DFT results

Q: What does SevenNet-l3i5+D3(BJ) (machine-learned potential) give for a neutral silicon self-interstitial in Si2GeO6 (C2, monoclinic) (36-atom cell, μi = μi(pure element))?
A: The formation energy is 1.63 eV.

Task: estimate the TPSS result for a neutral missing nitrogen atom (site 3 of 4) in ordered Ge1.5Si1.5N4 (C2, monoclinic) (28-atom cell, μi = μi(pure element)) (remark: doubtful: it includes the strain energy of another functional's geometry).
Answer: formation energy 4.15 eV

Q: What does GGA-PBE give for a neutral missing arsenic atom (site 5 of 5) in Ga5AlPAs5 (Pm, monoclinic) (24-atom cell, μi = μi(pure element))?
A: The formation energy is 2.99 eV.

Task: estimate the GGA-PBE result for neutral antisite phosphorus on the indium sublattice in NaSrIn3P4 (P-43m, cubic) (36-atom cell, μi = μi(pure element)).
Answer: formation energy 2.05 eV

Task: estimate the MACE-MPA-0 (machine-learned potential) result for neutral oxygen in an interstitial position in Ti5C2N3 (R-3m, rhombohedral) (40-atom cell, μi = μi(pure element)).
Answer: formation energy 1.62 eV

Task: estimate the rVV10 result for a neutral silicon self-interstitial in ordered Ge0.125Si0.875 (P3m1, trigonal) (32-atom simulation cell, Si-rich chemical potentials) (remark: doubtful: it includes the strain energy of another functional's geometry).
Answer: formation energy 3.59 eV

Task: estimate the AM05 result for neutral lithium in an interstitial position in ThHf2O6 (P-31m, trigonal) (27-atom cell, μi = μi(pure element)) (remark: doubtful: it includes the strain energy of another functional's geometry).
Answer: formation energy 0.78 eV

Task: estimate the MS2 result for a neutral Si vacancy (site 3 of 5) in SnSi7 (Cmm2) (24-atom cell, Sn-rich) (remark: doubtful: it includes the strain energy of another functional's geometry).
Answer: formation energy 4.36 eV

Q: What does GGA-PBE give for a neutral missing tungsten atom in Ta2NbWC4 (P3m1, trigonal) (32-atom cell, μi = μi(pure element)) (remark: doubtful: it includes the strain energy of another functional's geometry)?
A: The formation energy is 3.28 eV.

Q: What does vdW-DF-cx give for a neutral missing strontium atom in SrTiNi2Sb2 (R3m, rhombohedral) (24-atom cell, μi = μi(pure element)) (remark: doubtful: it includes the strain energy of another functional's geometry)?
A: The formation energy is 2.98 eV.

Q: What does GGA-PBEsol give for neutral antisite nitrogen on the carbon sublattice in Ti3CN2 (Immm, orthorhombic) (30-atom cell, μi = μi(pure element))?
A: The formation energy is -1.93 eV.

Task: estimate the r²SCAN result for a neutral missing tantalum atom in TaNb2N3 (P-6m2, hexagonal) (24-atom cell, μi = μi(pure element)).
Answer: formation energy 4.04 eV

Task: estimate the rev-vdW-DF2 result for a neutral missing selenium atom (next to 3 W) in ordered W0.5Mo0.5SeTe (P3m1, trigonal) (+2.25% biaxial (0001) strain, 24-atom supercell, elemental reference states).
Answer: formation energy 3.54 eV

Q: What does GGA-PBEsol give for neutral antisite aluminum on the copper sublattice in ordered CuIn0.5Al0.5O2 (P-3m1, trigonal) (32-atom cell, μi = μi(pure element))?
A: The formation energy is -0.81 eV.

Q: What does r²SCAN give for a neutral O vacancy in KReO4 (C2/c) (24-atom cell, from the pure elements) (remark: doubtful: it includes the strain energy of another functional's geometry)?
A: The formation energy is 4.05 eV.

Q: What does GGA-PBE give for a neutral Cu vacancy (next to 1 As, 4 Cu and 4 Sb) in Cu4SbAs (P4mm) (24-atom cell, from the pure elements)?
A: The formation energy is -0.04 eV.